Calculated properties

RPBE + dilute-defect thermodynamics run on Al8Mo3 (C2/m), aluminum vacancy (V(Al)), Wyckoff 4i Al site, nearest atom Al at 2.68 Å, cell angle β = 101° (remark: not checked against measurements) finished: effective energy of formation of the defect at low temperature, stoichiometric crystal = 2.10 eV
r2SCAN + dilute-defect thermodynamics run on Re2Al (I4/mmm), aluminum vacancy (V(Al)) (remark: not checked against measurements) finished: effective energy of formation of the defect at low temperature, stoichiometric crystal = 2.83 eV
r2SCAN + dilute-defect thermodynamics run on Pt2Si (I4/mmm), platinum self-interstitial (Pt(i)) (remark: not checked against measurements; may depend on the cell's size) finished: effective energy of formation of the defect at low temperature, stoichiometric crystal = 2.92 eV
r2SCAN + dilute-defect thermodynamics run on W5Si3 (I4/mcm), silicon vacancy (V(Si)), Si(8h) (remark: not checked against measurements) finished: effective energy of formation of the defect at low temperature, stoichiometric crystal = 1.53 eV
RPBE + dilute-defect thermodynamics run on TaSi2 (P6222), silicon vacancy (V(Si)) (remark: not checked against measurements) finished: effective energy of formation of the defect at low temperature, stoichiometric crystal = 1.74 eV
RPBE + dilute-defect thermodynamics run on AuAl2 (Fm-3m), Al on Au's site (remark: not checked against measurements) finished: effective energy of formation of the defect at low temperature, stoichiometric crystal = 1.15 eV
PBEsol + dilute-defect thermodynamics run on Os2Al3 (I4/mmm), aluminum self-interstitial (Al(i)) (remark: not checked against measurements; a host atom left its site as it relaxed) finished: effective energy of formation of the defect at low temperature, stoichiometric crystal = 5.26 eV
RPBE + dilute-defect thermodynamics run on Ni2Si (Pnma), nickel-on-silicon antisite (Ni(Si)) (remark: not checked against measurements) finished: effective energy of formation of the defect at low temperature, stoichiometric crystal = 0.83 eV
PBEsol + dilute-defect thermodynamics run on Al3Hf (I4/mmm), aluminum vacancy (V(Al)), Al on 4d in the ideal crystal, tetragonal D0_22 polymorph (remark: not checked against measurements) finished: effective energy of formation of the defect at low temperature, stoichiometric crystal = 2.65 eV
r2SCAN + dilute-defect thermodynamics run on Pt2Al3 (P-3m1), aluminum vacancy (V(Al)), Al 1a site (remark: not checked against measurements) finished: effective energy of formation of the defect at low temperature, stoichiometric crystal = 1.76 eV
r2SCAN + dilute-defect thermodynamics run on Ni3Si (Pm-3m), silicon vacancy (V(Si)) (remark: not checked against measurements; it's magnetic in only some functionals) finished: effective energy of formation of the defect at low temperature, stoichiometric crystal = 2.10 eV
r2SCAN + dilute-defect thermodynamics run on PdAl (P213), aluminum self-interstitial (Al(i)) (remark: not checked against measurements) finished: effective energy of formation of the defect at low temperature, stoichiometric crystal = 3.87 eV
RPBE + dilute-defect thermodynamics run on Al2Ca (Fd-3m), Al on Ca's site (remark: not checked against measurements) finished: effective energy of formation of the defect at low temperature, stoichiometric crystal = 1.20 eV
PBEsol + dilute-defect thermodynamics run on IrAl (Pm-3m), iridium vacancy (V(Ir)) (remark: not checked against measurements; may not be converged with the cell's size; defects are too plentiful for the dilute model) finished: effective energy of formation of the defect at low temperature, stoichiometric crystal = 0.08 eV
RPBE + dilute-defect thermodynamics run on Mo5Si3 (I4/mcm), silicon vacancy (V(Si)), Si(8h) (remark: not checked against measurements) finished: effective energy of formation of the defect at low temperature, stoichiometric crystal = 2.00 eV
PBEsol + dilute-defect thermodynamics run on YSi (Cmcm), interstitial Y (remark: not checked against measurements) finished: effective energy of formation of the defect at low temperature, stoichiometric crystal = 6.22 eV